Calculated properties

HgAlF4 (P-1) by HSE06, on the structure from r2SCAN, of the electrons alone, at long wavelengths → Δn (HSE06) 0.246, HSE06 refractive index 1.571